Calculated properties

formula; symmetry; theory; result
BiSb3Se2Te4; Imm2; TPSS; DOS within ~0.2 eV of E_F 0.567 states/eV per atom
HgBa2CuO4; P4/mmm; PBEsol; DOS within ~0.2 eV of E_F 0.088 states/eV per atom
Hg2Bi; Fd-3m; PBE; DOS within ~0.2 eV of E_F 0.522 states/eV per atom
AgCu2In; F-43m; PW91; "DOS within ~0.2 eV of E_F 0.266 states/eV per atom; mean Fermi speed 12.90 10⁵ m/s"